Computed values

r2SCAN predicts that (0001) cleavage through a layer of substitutional Co on Ru sites in Ru (P6_3/mmc, No. 194) (1 Co per primitive in-plane unit cell (planar density 15.79 × 10¹⁴ cm⁻²), electrically neutral cell, fracture plane between layers originally 2.13 Å apart) (remark: this method missed its lab check) has a change in relaxed cleavage energy per cobalt atom (energy of segregation from the crystal to the cleaved surface, negative means embrittlement) of -0.34 eV and a change in relaxed work of separation ΔW_sep/W_sep,0 relative to the pure crystal of -15.5 %.